DFT results

Q: What does PBEsol give for MnP-type PtGe (Pnma, orthorhombic)?
A: The density of states within about 0.2 eV of the Fermi level is 0.249 states/eV per atom, the shear modulus (Hill average) is 62.42 GPa, the Young's modulus (Hill average) is 166.7 GPa, the Poisson's ratio (Hill average) is 0.335, the longitudinal speed of sound in a polycrystal is 4.278 km/s and the transverse speed of sound in a polycrystal is 2.131 km/s.